Simulation summary

crystal; system; theory; remark; XPS chemical shift of Zn 2p3/2 from the substrate component [eV]; initial-state contribution to the Zn 2p3/2 core-level shift relative to the substrate peak [eV]; Zn 2p3/2 final-state shift vs. the substrate line [eV]
bare a-InGaZnO₄; "surface Zn atom (bonded to 3 O, and to N of the adsorbate; 1.4 Å below the adsorbate-free surface's top heavy atom) beside intact adsorbed Ta(NMe2)5, coverage 0.86 × 10¹⁴ cm⁻²"; r²SCAN ΔSCF on r²SCAN+rVV10 geometries; "its lab check passed, but had no case like this; one small patch, and a learned potential made the glass; partly dissociated, with a bond stretched by over 18%; at best metastable, as a reacted form is lower; a bond of the surface opens"; -0.29; -0.14; -0.15